Calculated properties

Crystal, Functional, Distance to the nearest Cu atom at the step's foot [Å], Bader charge at the foot of the step [e], Absolute Hirshfeld spin magnetic moment at the base of the step [μ_B]
stepped Cu(100) surface with a single Sn adatom at a close-packed step, r²SCAN+rVV10, 2.62, 0.26, 0.00